Calculated properties

Calculations on gaseous CF2ClCF2Cl (name: 1,2-dichlorotetrafluoroethane) with G0W0@ωB97X-D3(BJ)//ωB97X-D3(BJ) (remark: not checked against measurements) yield an electron binding energy of occupied level 21, numbered downward from the highest with degenerate levels taken together of 39.0 eV and an electron binding energy of occupied level 22, numbered downward from the highest with degenerate levels taken together of 41.0 eV.